Simulation summary

| Formula | Functional | Remark | Result |
|---|---|---|---|
| Im-3m Mo(100) on P42/mmc PtS(101) | r2SCAN+rVV10 with HSE06 band edges | this method failed a lab check: a barrier's change between two metals on one substrate | electron Schottky barrier 0.86 eV; hole Schottky barrier 0.70 eV |
| Fd-3m Ti2C(111) on P-3m1 Ba5Nb4O15(0001) | r2SCAN+rVV10 with HSE06 band edges | this method failed a lab check: a barrier's change between two metals on one substrate | electron Schottky barrier 0.48 eV; hole Schottky barrier 3.62 eV |
| hexagonal Tm (10-10) on top of orthorhombic GeS (100) | r2SCAN+rVV10 with HSE06 band edges | this method failed a lab check: a barrier's change between two metals on one substrate; 4f levels left out | electron Schottky barrier 0.34 eV; hole Schottky barrier 1.35 eV |
| cubic HfC (100) on top of hexagonal WSe2 (0001) | r2SCAN+rVV10 with HSE06 band edges | this method failed a lab check: a barrier's change between two metals on one substrate | electron Schottky barrier 0.45 eV; hole Schottky barrier 0.96 eV |
| Ta2O5 (110) (B-type pentoxide type)–CuZn (110) interface | r2SCAN+rVV10 with HSE06 band edges | - | electron Schottky barrier 1.41 eV |
| BaWO4 (101) (scheelite type)–Sn (100) interface | r2SCAN+rVV10 with HSE06 band edges | - | electron Schottky barrier 2.57 eV |
| MgRh on a diamond (110) substrate | r2SCAN with HSE06 band edges | this method failed its lab check | electron Schottky barrier 4.00 eV; hole Schottky barrier 1.30 eV |
| PdSi on a GaSb (001) substrate | r2SCAN with HSE06 band edges | this method failed a lab check: a barrier's change between two contacts on one III–V crystal; this method failed a lab check: a barrier's change between two nitrides or other such compounds on Si or Ge | electron Schottky barrier 0.52 eV; hole Schottky barrier 0.02 eV |
| PdCu on diamond(001) | r2SCAN with HSE06 band edges | this method failed its lab check | electron Schottky barrier 4.30 eV; hole Schottky barrier 0.99 eV |
| V4As3 on β-Ga2O3(100) | r2SCAN with HSE06 band edges | this method failed its lab check | electron Schottky barrier 0.64 eV; hole Schottky barrier 3.55 eV |
| hexagonal AuSn (10-11) on top of cubic SrSe (100) | r2SCAN+rVV10 with HSE06 band edges | this method failed a lab check: a barrier's change between two metals on one substrate | electron Schottky barrier 1.37 eV; hole Schottky barrier 1.57 eV |
| ScGe on a 3C-SiC (110) substrate | r2SCAN with HSE06 band edges | this method failed its lab check | electron Schottky barrier 0.49 eV; hole Schottky barrier 1.73 eV |